DFT-HSE06 predicts that hexagonal ClLiMgS4Ta2 (space group P-6c2) has a theoretical electronic band gap of 1.1 eV. DFT-r2SCAN gives tetragonal Fe2PdPt (space group P4/mmm) a theoretical electronic band gap of 0.0 eV. DFT-r2SCAN gives cubic C4GaTi3 (space group Pm-3m) a theoretical electronic band gap of 0.0 eV. DFT-HSE06 gives alpha-O2Te (space group P4_12_12) a theoretical electronic band gap of 4.2 eV. When it is measured, the optical gap is 3.75 eV (α).